LAK on r2SCAN geometries gives an O atom (bonded to 3 In and 1 Zn; 3.59 Å from the defect) at an O vacancy (charge +2; the missing O was bonded to 4 In; nearest metals In at 2.4 Å, In at 2.4 Å, In at 2.7 Å, In at 2.9 Å and Zn at 3.6 Å) in amorphous indium zinc oxide with an atomic In:Zn ratio of 2:1 (remark: such values missed their lab check; a learned potential made the glass) a ¹⁷O quadrupole coupling constant (C_Q) of 1.54 MHz.